DFT results

gas-phase reaction between Pt(acac)2 and BCl<sub>3</sub> that forms Pt(acac)Cl and BCl<sub>2</sub>OC(CH<sub>3</sub>)(CHC(CH<sub>3</sub>)(O)), acac: acetylacetonate by ωB97M-V//ωB97X-D3(BJ) (remark: not checked against measurements) -> transition-state enthalpy at 298 K (relative to the separated reactants, singlet path, step 1 of 2) 19.3 kJ/mol
wurtzite Al<sub>0.67</sub>Sc<sub>0.33</sub>N(0001) grown on W(110) and capped with Al(111), under short-circuit conditions, 8 cation planes thick, ordered alloy with zigzag chains of the rarer cation, bcc W and fcc Al strained to fit the film, abrupt single-domain model, polarized away from the top interface by r2SCAN+rVV10 (remark: not checked against measurements; an electrode reconstructed) -> out-of-plane polarization in the film's middle as a share of the bulk's 104 %
amorphous oxide with a metal composition of In:Ga:Zn = 2:3:1, O atom (neighbours Ga at 1.84 Å (which has 4 O), Ga at 2.06 Å (5 O), In at 2.08 Å (4 O)), no defects, quench #7, broadening = 1 eV, energy calibrated to expt. ZnO peak by r2SCAN with half a core hole (remark: such values missed their lab check; a learned potential made the glass) -> onset of the O K-edge absorption (where the cross-section reaches 0.25 Mb) 531.83 eV, centroid of the O K-edge absorption (over 528 to 548 eV) 538.98 eV, peak energy of the O K-edge absorption (1st of 4 peaks) 534.2 eV, peak energy of the O K-edge absorption (2nd of 4 peaks) 537.0 eV, peak energy of the O K-edge absorption (3rd of 4 peaks) 543.9 eV, peak energy of the O K-edge absorption (4th of 4 peaks) 546.2 eV
aqueous-phase oxidation of Al(OH)<sub>2</sub>(H<sub>2</sub>O)-AsH<sub>2</sub> (a model cluster for AlAs) with H<sub>2</sub>O<sub>2</sub> at the Al-As bond, extra explicit H2O: 3, etchant: 1 mol/L, reaction type: multistep oxidation by ωB97M-V/C-PCM//B3LYP-D4 (remark: this method missed its lab check; includes the metal's uptake of water; the metal may hold too few waters) -> Gibbs energy of the product complex relative to the separated reactants (25 °C) -389.0 kJ/mol
B4 zinc monoxide, Cu<sub>Zn</sub>–V<sub>O</sub>, charge 0, spin 1/2, about Cs symmetry, nucleus: O with 1 Cu at 1.95 Å and 3 Zn at 1.97 to 2.00 Å, 1.95 Å from the atom with the most spin, mean of 2 alike by DD-PBE0 on HSE06 geometries (remark: this charge is never the stable one) -> isotropic ¹⁷O hyperfine coupling a -13.8 MHz, axial ¹⁷O hyperfine coupling b (A∥ = a + 2b) -9.71 MHz, quadrupole coupling eQVzz/h of ¹⁷O -1.04 MHz, net spin on the atom (in its Voronoi cell) 0.052 electrons
reaction Al(dmap)I2* → AlI2* + dmap* on Al/Cu-terminated θ-CuAl2(101), dmap: 1-dimethylamino-2-propoxide by harmonic transition-state theory on r2SCAN+rVV10//rev-vdW-DF2 (remark: the same calculation in rev-vdW-DF2 missed its lab check on barriers; an earlier saddle may be higher) -> log10 of the forward rate constant in s⁻¹ (200 °C) 2.2, log10 of the forward rate constant in s⁻¹ (300 °C) 4.2, log10 of the forward rate constant in s⁻¹ (400 °C) 5.6, log10 of the backward rate constant in s⁻¹ (300 °C, per site at unit coverages) 5.5, log10 of the reaction probability per collision from the gas (300 °C) -0.2
amorphous oxide with a metal composition of In:Ga:Zn = 2:1:2, O atom (bonded to 1 In and 3 Zn; 3.34 Å from the defect) at interstitial H (charge +1; as a hydroxyl; nearest metals Zn at 2.5 Å, Zn at 2.6 Å, In at 2.8 Å, In at 2.8 Å and In at 3.2 Å) by r2SCAN (remark: such values missed their lab check; a learned potential made the glass; includes a lasting rearrangement of the glass) -> quadrupole coupling C_Q of ¹⁷O -2.91 MHz, field-gradient asymmetry η 0.61
zinc blende Al0.75Sc0.25N with As on 8.33% of the anion sites, stress-free, one quasi-random Al36Sc12N44As4 cell by r2SCAN (remark: not checked against measurements) -> lattice constant a 4.585 Å
ordered Hf<sub>0.5</sub>Zr<sub>0.5</sub>O<sub>2</sub> (Pc), Y<sub>Zr</sub>–Y<sub>Zr</sub>, polar orthorhombic phase, Hf and Zr in alternate (001) planes, charge -1, spin 1/2, about C1 symmetry, nucleus: Hf with 7 O at 2.09 to 2.25 Å, 2.1 Å from the atom with the most spin by r2SCAN on HSE06 geometries (remark: this charge is never the stable one; the isotropic part lacks core polarization) -> isotropic ¹⁷⁷Hf hyperfine coupling a -18.9 MHz, axial ¹⁷⁷Hf hyperfine coupling b (A∥ = a + 2b) -0.60 MHz
amorphous In-Ga-O with In:Ga = 3:1, O atom (bonded to 1 In and 2 Ga; 2.88 Å from the defect) at an O vacancy holding one H (charge +1; as H on metal; the missing O was bonded to 3 In and 1 Ga; nearest metals Ga at 1.8 Å, In at 2.2 Å, In at 2.3 Å, In at 2.8 Å and Ga at 3.4 Å) by r2SCAN (remark: not checked against measurements; a learned potential made the glass; without the cell's charged background, about 0.2 eV higher per unit of positive charge; with the core hole its sign may differ) -> initial-state O 1s binding-energy shift (relative to its element's mean in the defect-free film) -0.10 eV, initial-state O 1s binding-energy shift (relative to the same atom without the defect) 0.05 eV
amorphous oxide with a metal composition of In:Ga:Zn = 5:1:3, O atom (bonded to 1 In, 1 Ga and 2 Zn; 4.00 Å from the defect) at interstitial H (charge -1; as a hydroxyl; nearest metals In at 2.5 Å, In at 2.6 Å, In at 2.6 Å, Ga at 2.7 Å and Zn at 3.0 Å) by HSE06 on r2SCAN geometries (remark: such values missed their lab check; a learned potential made the glass; it may ionize in a larger cell; metals trap two of the electrons, and in HSE06 such forms are almost never as stable as charge +1) -> quadrupole coupling C_Q of ¹⁷O -2.88 MHz
the aqueous cleavage of the Si-P bond of SiH2(OH)-PH2 (a cluster model of phosphorus-doped silicon) by NH2O⁻, 3 further explicit waters, etchant at 1 mol/L, associative path by ωB97M-V/SMD//B3LYP-D4 (remark: this method missed its lab check) -> electronic energy of the reactant complex relative to the separated reactants -79.6 kJ/mol, electronic energy of the first transition state relative to the separated reactants (Si-O forms) -47.6 kJ/mol, electronic energy of the first intermediate relative to the separated reactants (adduct) -76.6 kJ/mol, electronic energy of the second transition state relative to the separated reactants (Si-P breaks) -57.5 kJ/mol, electronic energy of the second intermediate relative to the separated reactants (with the bond broken and a new group on the center) -75.5 kJ/mol, electronic energy of the third transition state relative to the separated reactants (H transfer) -64.0 kJ/mol